Computed values

At the ωB97M-V/SMD//B3LYP-D4 level, the aqueous oxidation of the Si-H bond of Si(SiH3)(NH2)(OH)-H (a cluster model of silicon with nitrogen) by peracetic acid (reactants plus 3 explicit H2O, etchant conc. 1 M, multistep oxidative route) (remark: this method missed its lab check; the change with temperature is unreliable; probably overstates the barrier, as another protonated group would leave first) shows an overall free-energy barrier ΔG‡ (80 °C, largest climb from the reactants or any earlier minimum) of 57.1 kJ/mol and a common logarithm of the transition-state theory (TST) rate per bond per second in 1 molar etchant at 80 °C of 4.4. At the ωB97M-V/SMD//B3LYP-D4 level, H3PO4-mediated hydrolytic scission of the Si–O bond in aqueous Si(OH)3-OTi(OH)3 (a molecular model of titanium silicate) (plus 3 explicit H2O, etchant conc. 1 M, proceeding associatively) (remark: this method missed its lab check; the change with temperature is unreliable; the metal has fewer neighbors than in many solids, so may react far more easily than its film; the metal may hold too few waters; forms with a further bridge, which can be much lower, were left out) shows an overall free-energy barrier ΔG‡ (80 °C, largest climb from the reactants or any earlier minimum) of 100.5 kJ/mol, a common logarithm of the transition-state theory (TST) rate per bond per second in 1 molar etchant at 80 °C of -2.0, an overall free-energy barrier ΔG‡ (160 °C, largest climb from the reactants or any earlier minimum) of 121.1 kJ/mol and a common logarithm of the transition-state theory (TST) rate per bond per second in 1 molar etchant at 160 °C of -1.6.